1. diamond cubic elemental silicon (space group #227), interstitial Cu atom, charge 0, spin 1/2, about Td symmetry, nucleus: Cu with 10 Si at 2.42 to 2.76 Å, part of the defect and with the most spin: DD-PBE0 on HSE06 geometries (remark: not checked against measurements; probably depends on the cell's size) CQ(⁶³Cu) 0.00 MHz